Simulation summary

Q: What does PET-OMat-S (machine-learned potential) give for InGa<sub>5</sub>Sb<sub>6</sub> (Pmm2)?
A: The bulk modulus is 41 GPa.

Task: estimate the PET-MAD-S 1.6+D3(BJ) (machine-learned potential) result for Hg<sub>2</sub>AsI<sub>2</sub> (P-1) (6 GPa) (remark: without LO-TO splitting).
Answer: highest zone-center phonon 264 cm⁻¹

Task: estimate the r2SCAN meta-GGA result for ZrV2NbN4 (P4/mmm) (remark: not the ground state).
Answer: density of states within about 0.2 eV of the Fermi level 0.502 states/eV per atom, spin polarisation near the Fermi level 40.64 % and largest spin moment on one atom 1.726 μB

Q: What does HSE06+D3 give for BF<sub>2</sub> (P2<sub>1</sub>/c) (1 GPa)?
A: The theoretical band gap is 6.80 eV.